{"formula": "amorphous SiO₂ after drying, with 1.4 free OH/nm² and exposed, strained Si centers", "case": "Cl atom (bonded to Mo; Cl-Mo 2.24 Å) of intact adsorbed MoOCl4, surface coverage 0.69 nm⁻²", "xc": "r²SCAN on r²SCAN+rVV10 geometries", "remark": "one small patch, and a learned potential made the glass; the surface is metastable, as it has a lower form; at best metastable, as a reacted form is lower; less sure, as electrons probably drifted into a level that the hole pulls down", "Bader charge on core-ionised Cl, counting the hole's positive charge [e]": 0.14, "core-hole-induced increase in the adsorbate's Bader electron count (overestimates CT)": 0.19}
{"formula": "anatase TiO₂ co-doped with 1 Ga and 1 V on Ti sites per 8 formula units", "case": "lowest-energy configuration found, relaxed to zero stress, space group P-42m, parent anatase axes with a ≤ b", "xc": "PBEsol on r²SCAN+rVV10 geometries", "remark": "this method missed its lab check", "aa component of the electronic dielectric tensor": 6.88, "b-axis optical permittivity": 6.88, "ε∞ (E ∥ c)": 6.51}
{"formula": "CCHC adsorbed on Rh(111) with a precoverage of 4.0 CO nm⁻²", "case": "slab area 1.01 × 10⁻¹⁴ cm² per cell", "xc": "RPBE//rev-vdW-DF2", "remark": "the same calculation in rev-vdW-DF2 missed its lab check on clean surfaces", "E_f (vs. CH₄(g), H₂(g)) [eV]": 4.94, "adsorption energy penalty vs. the clean surface (positive = weaker binding) [eV]": 0.05}
{"formula": "gaseous Ta(NEt2)⁺", "case": "quartet, rearranged, cation of: (diethylamido)tantalum", "xc": "ωB97X-D3(BJ)", "remark": "a ground state's spin is unsure", "net Hirshfeld charge on the Ta atom [e]": 0.72, "integrated spin density on the Ta atom (Hirshfeld partitioning)": 2.89}
{"formula": "P–Cd pair (neutral atoms, isolated)", "case": "lowest-energy state found, with respect to the isolated atoms", "xc": "scalar-relativistic Hartree-Fock", "remark": "not checked against measurements", "E_int at R = 2 Å [eV]": 2.500, "E_int at R = 2.2 Å [eV]": 0.983, "E_int at R = 2.4 Å [eV]": 0.358, "E_int at R = 2.6 Å [eV]": 0.168}
{"formula": "Si0.5Ge0.5(100), with OH on each dimer's Si and H on its Ge, on alternate sides of the row", "case": "reaction Ge-H* + aniline → Ge-NHPh* + H2, 1.22 nm² of surface per supercell", "xc": "rev-vdW-DF2//r²SCAN+rVV10", "remark": "not checked against measurements; one random arrangement of the alloy", "reaction energy before product desorption, relative to the separated reactants [eV]": -0.35, "net reaction energy with reactants and products at infinite separation [eV]": -0.26, "desorption energy of the gaseous by-product [eV]": 0.09}
{"formula": "Ir", "sg": "Fm-3m", "case": "in shear on (001) along [110], other stresses relaxed", "xc": "r2SCAN meta-GGA", "remark": "not checked against measurements; approximate; only a few wavevectors were tested", "ideal strength (true stress, limited by phonon instability) [GPa]": 25.1, "engineering shear strain at the onset of instability [%]": 10.2}
{"formula": "antipolar orthorhombic (Pbca) HfO2 with Ca on 3.12% of the cation sites and compensating vacancies on 1.56% of the O sites", "case": "clamped to the polar phase's (001) plane at -2% biaxial strain, in its own lowest orientation, one quasi-random Hf31CaO63 cell", "xc": "DFT-LDA", "remark": "not checked against measurements", "shortest pseudocubic lattice parameter [Å]": 4.881, "intermediate axis length of the pseudocubic unit cell [Å]": 5.082, "longest pseudocubic axis [Å]": 5.192}